Calculated properties

Within r2SCAN meta-GGA, anatase-type NOTa (ε_biax = +0.75% in the (001) plane) is found to have a lowest optical phonon at the zone centre (negative if imaginary) of 92.47 cm⁻¹, a mean electronic relative permittivity of 6.726 and a long-wavelength refractive index (mean over directions) of 2.593. HfPt2Se8Sn [P2/m] was studied in optB88-vdW, where its energy of formation equals -0.6 eV/atom. Within PBEsol+D3(BJ), GaLi2Te4Tl [I-4] (+2% [001] uniaxial strain) is found to have an energy relative to the unstrained cell of 0.704 meV/atom and a uniaxial stress, positive in tension of 0.401 GPa. AgSbF6 (silver(I) hexafluoroantimonate) [R-3] (under 3 GPa pressure) was studied in HISS, where its computed band gap equals 5.0 eV. CuSi2P3 [Imm2] was studied in DFT (PBEsol), where its volume equals 18 Å³/atom. Cu2Ga2SSe3 [C2] was studied in evGW0@r2SCAN, where its computed band gap equals 1.1 eV. Measurements on CuGaS0.5Se1.5 (alloy, I-42d) find an optical gap of 1.67 eV (absorption). Ag2O2Sr [C2/c] was studied in r2SCAN meta-GGA (remark: doubtful: the cell is unstable against strain in DFT), where its bulk modulus equals 75 GPa. PtS10Sn2Zr2 [P-3m1] was studied in RS-DDH, where its computed band gap equals 1.3 eV.